First-principles data

single water molecule incorporated molecularly or as two hydroxyl groups in melt-quenched amorphous InGaZnO₄ (270 K/ps), Fermi level at the conduction band minimum, against water vapour by HISS (remark: a learned potential made the glass; not checked against measurements, and a related check on crystals missed; without dispersion) → standard deviation over sites beside voids of the formation energy (charge 0, as two hydroxyls) 0.37 eV, standard deviation over sites beside voids of the formation energy (charge 0, as a whole molecule) 0.24 eV
one added water molecule (whole or as two hydroxyls) in amorphous In-Ga-Zn oxide (In:Ga:Zn = 1:1:2), Fermi level at the conduction band minimum, against water vapour by HISS (remark: a learned potential made the glass; not checked against measurements, and a related check on crystals missed; without dispersion) → standard deviation over sites beside voids of the formation energy (charge 0, as two hydroxyls) 0.34 eV, standard deviation over sites beside voids of the formation energy (charge 0, as a whole molecule) 0.30 eV
absorbed moisture (a single H2O, molecular or as two -OH groups) in amorphous indium-gallium-zinc oxide with a metal atom ratio of 1:2:1, Fermi level at the conduction band minimum, against water vapour by DD-PBE0 (remark: a learned potential made the glass; not checked against measurements, and a related check on crystals missed; without dispersion) → standard deviation over sites beside voids of the formation energy (charge 0, as two hydroxyls) 0.29 eV, standard deviation over sites beside voids of the formation energy (charge 0, as a whole molecule) 0.20 eV
interstitial O₂ in amorphous InGaZnO_x (In:Ga:Zn = 3:1:1), Fermi level at the CBM, referenced to gas-phase O₂ by DFT-HSE06 (remark: a learned potential made the glass; not checked against measurements, and a related check on crystals missed; without dispersion) → site-to-site standard deviation of the formation energy E_f in the 0 charge state (sites beside voids) 0.31 eV, site-to-site standard deviation of the formation energy E_f in the -1 charge state (sites beside voids) 0.35 eV, site-to-site standard deviation of the formation energy E_f in the -2 charge state (sites beside voids) 0.32 eV
interstitial O₂ in amorphous InGaZnO_x (In:Ga:Zn = 2:3:1), Fermi level at the CBM, referenced to gas-phase O₂ by DFT-HSE06 (remark: a learned potential made the glass; not checked against measurements, and a related check on crystals missed; without dispersion) → site-to-site standard deviation of the formation energy E_f in the 0 charge state (sites beside voids) 0.41 eV, site-to-site standard deviation of the formation energy E_f in the -1 charge state (sites beside voids) 0.36 eV, site-to-site standard deviation of the formation energy E_f in the -2 charge state (sites beside voids) 0.28 eV
an interstitial N2 molecule in amorphous In-Ga-Zn oxide (In:Ga:Zn = 4:1:1), Fermi level at the conduction band minimum, against N2 gas by HSE06 (relaxed in HSE06) (remark: a learned potential made the glass; not checked against measurements; without dispersion) → site-to-site standard deviation of the formation energy E_f in the 0 charge state (sites beside voids) 0.33 eV
one added water molecule (whole or as two hydroxyls) in amorphous In-Zn oxide (In:Zn = 1:1), Fermi level at the conduction band minimum, against water vapour by DFT-HSE06 (remark: a learned potential made the glass; not checked against measurements, and a related check on crystals missed; without dispersion) → standard deviation over sites beside voids of the formation energy (charge 0, as two hydroxyls) 0.33 eV, standard deviation over sites beside voids of the formation energy (charge 0, as a whole molecule) 0.33 eV
interstitial N₂ in amorphous InGaZnO_x (In:Ga:Zn = 3:2:1), Fermi level at the CBM, referenced to gas-phase N₂ by DFT-HSE06 (remark: a learned potential made the glass; not checked against measurements; without dispersion) → site-to-site standard deviation of the formation energy E_f in the 0 charge state (sites beside voids) 0.46 eV
interstitial O₂ in amorphous InGaZnO_x (In:Ga:Zn = 1:1:4), Fermi level at the CBM, referenced to gas-phase O₂ by DFT-r2SCAN (remark: a learned potential made the glass; not checked against measurements, and a related check on crystals missed; without dispersion) → site-to-site standard deviation of the formation energy E_f in the 0 charge state (sites beside voids) 0.28 eV, site-to-site standard deviation of the formation energy E_f in the -1 charge state (sites beside voids) 0.29 eV, site-to-site standard deviation of the formation energy E_f in the -2 charge state (sites beside voids) 0.24 eV
an interstitial O2 molecule in amorphous In-Ga oxide (In:Ga = 1:2), Fermi level at the conduction band minimum, against O2 gas by DFT-HSE06 (remark: a learned potential made the glass; not checked against measurements, and a related check on crystals missed; without dispersion) → site-to-site standard deviation of the formation energy E_f in the 0 charge state (sites beside voids) 0.34 eV, site-to-site standard deviation of the formation energy E_f in the -1 charge state (sites beside voids) 0.23 eV, site-to-site standard deviation of the formation energy E_f in the -2 charge state (sites beside voids) 0.31 eV
an interstitial H2 molecule in amorphous In-Ga-Zn oxide (In:Ga:Zn = 5:1:3), Fermi level at the conduction band minimum, against H2 gas by HSE06 (relaxed in HSE06) (remark: a learned potential made the glass; not checked against measurements) → std. dev. of E_form among sites neighboring voids where H₂ does not dissociate (charge 0) 0.16 eV
interstitial H₂ in amorphous In-Zn-O (In:Zn = 5:1), Fermi level at the CBM, referenced to gas-phase H₂ by DFT-r2SCAN (remark: a learned potential made the glass; not checked against measurements) → std. dev. of E_form among sites neighboring voids where H₂ does not dissociate (charge 0) 0.14 eV